When gamma-O3W (biaxially strained by +1.5% in the (001) plane) is calculated with DFT (PBE), the energy difference ΔE with respect to the unstrained lattice is 2.796 meV per atom and the average in-plane stress (σxx + σyy)/2 (tensile > 0) is 1.665 GPa. When InAlAsSb in Pmm2 (+1.5% biaxial strain in the (100) plane) is calculated with DFT (PBE), the energy difference ΔE with respect to the unstrained lattice is 3.648 meV per atom and the average in-plane stress (σxx + σyy)/2 (tensile > 0) is 1.362 GPa. We ran GFN1-xTB (tight binding) on cubic ordered Sn0.25Si0.75C in P-43m (biaxially strained by +1% in the (111) plane) and found that its energy difference ΔE with respect to the unstrained lattice is 3.162 meV per atom and its average in-plane stress (σxx + σyy)/2 (tensile > 0) is 4.266 GPa. We ran PET-OMat-S (machine-learned potential) on orthorhombic HfO2 in Pca21 (+1.6% [100] uniaxial strain) and found that its energy difference ΔE with respect to the unstrained lattice is 2.486 meV per atom and its σ_uniaxial (tensile > 0) is 4.274 GPa. We ran MACE-MPA-0 (machine-learned potential) on Pt4Pd in C2/m (+1% biaxial strain in the (001) plane, other dimensions held) and found that its energy difference ΔE with respect to the unstrained lattice is 4.606 meV per atom and its average in-plane stress (σxx + σyy)/2 (tensile > 0) is 4.607 GPa. We ran PET-OMAD-S (machine-learned potential) on hexagonal close-packed Rh (-1% [0001] uniaxial strain) and found that its energy difference ΔE with respect to the unstrained lattice is 1.315 meV per atom and its σ_uniaxial (tensile > 0) is -3.207 GPa. We ran SevenNet-0 (machine-learned potential) on orthorhombic CuHf2Ni in Amm2 (biaxially strained by -1% in the (001) plane) and found that its energy difference ΔE with respect to the unstrained lattice is 0.899 meV per atom and its average in-plane stress (σxx + σyy)/2 (tensile > 0) is -0.892 GPa. When rutile (O2Ti) (biaxially strained by +2.4% in the (001) plane) is calculated with SevenNet-0 (machine-learned potential), the energy difference ΔE with respect to the unstrained lattice is 11.17 meV per atom and the average in-plane stress (σxx + σyy)/2 (tensile > 0) is 6.692 GPa. When InGa2Sb3 in I-4m2 (-1.2% biaxial strain in the (100) plane) is calculated with PET-OMAD-S+D3(BJ) (machine-learned potential), the energy difference ΔE with respect to the unstrained lattice is 2.607 meV per atom and the average in-plane stress (σxx + σyy)/2 (tensile > 0) is -1.174 GPa. We ran PBE+D3 on trigonal AsGaIn2N2 in P3m1 (+1% [0001] uniaxial strain) and found that its energy difference ΔE with respect to the unstrained lattice is 0.815 meV per atom and its σ_uniaxial (tensile > 0) is 1.486 GPa. When WS2 in P63/mmc (-3% biaxial strain in the (0001) plane) is calculated with GFN1-xTB (tight binding), the energy difference ΔE with respect to the unstrained lattice is 24.48 meV per atom and the average in-plane stress (σxx + σyy)/2 (tensile > 0) is -8.032 GPa. When orthorhombic GeLi2O3 in Cmc21 (biaxially strained by -2.4% in the (001) plane) is calculated with PET-MAD-S 1.6 (machine-learned potential), the energy difference ΔE with respect to the unstrained lattice is 6.140 meV per atom and the average in-plane stress (σxx + σyy)/2 (tensile > 0) is -4.069 GPa. We ran PET-OMat-S (machine-learned potential) on In5PSb4 in R3m (+2.25% shear strain between [0001] and [1-100]) and found that its energy difference ΔE with respect to the unstrained lattice is 0.783 meV per atom and its shear stress component is 0.344 GPa. We ran DFT-LDA on rhombohedral GaP in R-3m (biaxially strained by +1.5% in the (0001) plane) and found that its energy difference ΔE with respect to the unstrained lattice is 5.299 meV per atom and its average in-plane stress (σxx + σyy)/2 (tensile > 0) is 2.770 GPa. When monoclinic Si7Sn5 in Cm (biaxially strained by +2% in the (001) plane) is calculated with PET-OMAD-S (machine-learned potential), the energy difference ΔE with respect to the unstrained lattice is 7.571 meV per atom and the average in-plane stress (σxx + σyy)/2 (tensile > 0) is 2.332 GPa. We ran DFT (PBE) on monoclinic BiMgSbSe4 in C2/m (+2% [100] uniaxial strain) and found that its energy difference ΔE with respect to the unstrained lattice is 1.410 meV per atom and its σ_uniaxial (tensile > 0) is 0.814 GPa. When tetragonal Co2Pt3Rh in P4/mmm (-0.5% [100] uniaxial strain) is calculated with MACE-MPA-0 (machine-learned potential), the energy difference ΔE with respect to the unstrained lattice is 0.341 meV per atom and the σ_uniaxial (tensile > 0) is -1.572 GPa. When tetragonal O5SiZn3 in P4/nmm (biaxially strained by +1% in the (001) plane) is calculated with rigid-ion Morse (force field), the energy difference ΔE with respect to the unstrained lattice is 1.262 meV per atom and the average in-plane stress (σxx + σyy)/2 (tensile > 0) is 1.911 GPa. When chalcopyrite AgGaS2 (biaxially strained by +2% in the (001) plane) is calculated with DFT (PBE), the energy difference ΔE with respect to the unstrained lattice is 3.115 meV per atom and the average in-plane stress (σxx + σyy)/2 (tensile > 0) is 1.146 GPa. We ran PET-OMat-S+D3(BJ) (machine-learned potential) on wurtzite AsGa (biaxially strained by +1.2% in the (0001) plane) and found that its energy difference ΔE with respect to the unstrained lattice is 3.331 meV per atom and its average in-plane stress (σxx + σyy)/2 (tensile > 0) is 1.867 GPa. We ran GFN1-xTB (tight binding) on δ′-NTi2 in I41/amd (biaxially strained by +1.5% in the (001) plane) and found that its energy difference ΔE with respect to the unstrained lattice is 3.239 meV per atom and its average in-plane stress (σxx + σyy)/2 (tensile > 0) is 2.744 GPa. We ran rigid-ion Morse (force field) on tetragonal O4SiZn2 in I-42d (biaxially strained by -2% in the (001) plane) and found that its energy difference ΔE with respect to the unstrained lattice is 2.509 meV per atom and its average in-plane stress (σxx + σyy)/2 (tensile > 0) is -1.649 GPa. We ran SevenNet-l3i5 (machine-learned potential) on monoclinic Ag5Au3 in Pm (+2% [100] uniaxial strain, lateral dimensions fixed) and found that its energy difference ΔE with respect to the unstrained lattice is 2.877 meV per atom and its σ_uniaxial (tensile > 0) is 2.472 GPa. We ran DFT (PBE) on rhombohedral NaNbO3 in R3m (under biaxial strain of +3.6% in the (11-20) plane, other dimensions fixed) and found that its energy difference ΔE with respect to the unstrained lattice is 23.47 meV per atom and its average in-plane stress (σxx + σyy)/2 (tensile > 0) is 7.254 GPa.